{"formula": "amorphous Ta2O5-doped HfO2 (19 mol% Ta2O5)", "xc": "r²SCAN+rVV10", "remark": "a learned potential made the glass", "mass density ρ_m [g/cm3]": 9.089, "elastic modulus (E) [GPa]": 135.951, "average cation coordination number": 6.372, "average bond length [Å]": 2.078, "ΔE_f [eV atom⁻¹]": -3.488}
{"formula": "a-Sb6Se74Si20", "xc": "r²SCAN+rVV10", "remark": "a learned potential made the glass", "mass density ρ_m [g/cm3]": 3.783, "elastic modulus (E) [GPa]": 11.638, "mean coordination number": 2.480, "average bond length [Å]": 2.360, "ΔE_f [eV atom⁻¹]": -0.253}
{"formula": "a-Ge6S14Se72Si8", "xc": "r²SCAN+rVV10", "remark": "a learned potential made the glass", "mass density ρ_m [g/cm3]": 3.728, "elastic modulus (E) [GPa]": 10.665, "mean coordination number": 2.280, "average bond length [Å]": 2.307, "ΔE_f [eV atom⁻¹]": -0.105}
{"formula": "a-Sb20Se45Te35", "xc": "r²SCAN+rVV10", "remark": "a learned potential made the glass", "mass density ρ_m [g/cm3]": 5.392, "elastic modulus (E) [GPa]": 20.397, "average bond length [Å]": 2.684, "ΔE_f [eV atom⁻¹]": -0.034}
{"formula": "amorphous La2O3/Ta2O5-doped SiO2 (15.8 mol% La2O3 and 5.5 mol% Ta2O5)", "xc": "a learned potential", "ρ_mass [g/cm3]": 3.835, "number of atoms per unit volume [atoms/nm³]": 66.455, "average cation coordination number": 4.916}
{"formula": "a-Sb32Se18Te50", "xc": "r²SCAN+rVV10", "remark": "a learned potential made the glass", "dens. [g/cm3]": 5.70}
{"formula": "a-SiO2-MgO (38 mol% MgO, balance SiO2)", "xc": "r²SCAN+rVV10", "remark": "a learned potential made the glass", "mass density ρ_m [g/cm3]": 2.573, "elastic modulus (E) [GPa]": 84.370, "average cation coordination number": 4.241, "average bond length [Å]": 1.786, "ΔE_f [eV atom⁻¹]": -2.973}
{"formula": "a-TiO2-SiO2-GeO2-La2O3 (15.5 mol% SiO2, 9.3 mol% GeO2 and 3.1 mol% La2O3, balance TiO2)", "xc": "r²SCAN+rVV10", "remark": "a learned potential made the glass", "mass density ρ_m [g/cm3]": 3.830, "elastic modulus (E) [GPa]": 89.786, "average cation coordination number": 5.330, "average bond length [Å]": 1.939, "ΔE_f [eV atom⁻¹]": -3.127}
{"formula": "a-SiO2-MgO-Al2O3-La2O3 (27.6 mol% MgO, 5.5 mol% Al2O3 and 5 mol% La2O3, balance SiO2)", "xc": "a learned potential", "ρ_mass [g/cm3]": 2.919, "number of atoms per unit volume [atoms/nm³]": 73.514, "average cation coordination number": 4.479}
{"formula": "a-Ge42Sb19Se39", "xc": "r²SCAN+rVV10", "remark": "a learned potential made the glass", "mass density ρ_m [g/cm3]": 5.061, "elastic modulus (E) [GPa]": 32.948, "mean coordination number": 3.067, "average bond length [Å]": 2.544, "ΔE_f [eV atom⁻¹]": -0.058}
{"formula": "amorphous In53Al25Sn22 oxide", "xc": "r²SCAN+rVV10", "remark": "a learned potential made the glass", "mass density ρ_m [g/cm3]": 6.018, "elastic modulus (E) [GPa]": 115.871, "average cation coordination number": 5.377, "average bond length [Å]": 2.055, "ΔE_f [eV atom⁻¹]": -2.109}
{"formula": "amorphous Ti58Nb23Bi14Si5 oxide", "xc": "r²SCAN+rVV10", "remark": "a learned potential made the glass", "dens. [g/cm3]": 4.86}
{"formula": "amorphous Si34Al23B22Li21 oxide", "xc": "r²SCAN+rVV10", "remark": "a learned potential made the glass", "mass density ρ_m [g/cm3]": 2.393, "elastic modulus (E) [GPa]": 69.738, "average cation coordination number": 3.898, "average bond length [Å]": 1.711, "ΔE_f [eV atom⁻¹]": -2.866}
{"formula": "a-Sn0.6Zn0.27In0.13O1.665", "xc": "r²SCAN+rVV10", "remark": "a learned potential made the glass", "mass density ρ_m [g/cm3]": 6.470, "elastic modulus (E) [GPa]": 129.106, "average cation coordination number": 5.455, "average bond length [Å]": 2.068, "ΔE_f [eV atom⁻¹]": -1.723}
{"formula": "a-Al0.59Ba0.19Sr0.15Ca0.07OxNy (N/(N+O) = 0.29)", "xc": "r²SCAN+rVV10", "remark": "a learned potential made the glass", "mass density ρ_m [g/cm3]": 3.990, "elastic modulus (E) [GPa]": 93.881, "average cation coordination number": 4.971, "average bond length [Å]": 2.267, "ΔE_f [eV atom⁻¹]": -2.600}
{"formula": "Cu6Fe34Ni60 metallic glass", "xc": "r2SCAN meta-GGA", "remark": "a learned potential made the glass", "mass density ρ_m [g/cm3]": 8.518, "mean coordination number": 12.245, "average bond length [Å]": 2.514, "ΔE_f [eV atom⁻¹]": 0.065}
{"formula": "a-Al2O3-HfO2-SiO2 (36.1 mol% Al2O3 and 24.5 mol% SiO2, balance HfO2)", "xc": "r²SCAN+rVV10", "remark": "a learned potential made the glass", "dens. [g/cm3]": 5.07}
{"formula": "B12Co70P18 metallic glass", "xc": "r2SCAN meta-GGA", "remark": "a learned potential made the glass", "dens. [g/cm3]": 7.81}
{"formula": "B12Co8Fe80 metallic glass", "xc": "r2SCAN meta-GGA", "remark": "a learned potential made the glass", "mass density ρ_m [g/cm3]": 7.536, "mean coordination number": 12.295, "average bond length [Å]": 2.517, "ΔE_f [eV atom⁻¹]": 0.072}
{"formula": "a-Ge35S12Sb24Te29", "xc": "r²SCAN+rVV10", "remark": "a learned potential made the glass", "mass density ρ_m [g/cm3]": 5.334, "elastic modulus (E) [GPa]": 29.299, "mean coordination number": 2.997, "average bond length [Å]": 2.662, "ΔE_f [eV atom⁻¹]": 0.024}
{"formula": "amorphous Ge39Te61", "xc": "a learned potential", "ρ_mass [g/cm3]": 5.421, "number of atoms per unit volume [atoms/nm³]": 30.752, "mean coordination number": 2.923}
{"formula": "amorphous Sb36Ge8Te56", "xc": "r²SCAN+rVV10", "remark": "a learned potential made the glass", "mass density ρ_m [g/cm3]": 5.795, "elastic modulus (E) [GPa]": 21.814, "mean coordination number": 2.724, "average bond length [Å]": 2.852, "ΔE_f [eV atom⁻¹]": 0.018}
{"formula": "a-SiOxNy (N/(N+O) = 0.18)", "xc": "r²SCAN+rVV10", "remark": "a learned potential made the glass", "dens. [g/cm3]": 2.42}
{"formula": "a-Ag21As23Ge9Se47", "xc": "r²SCAN+rVV10", "remark": "a learned potential made the glass", "dens. [g/cm3]": 5.57}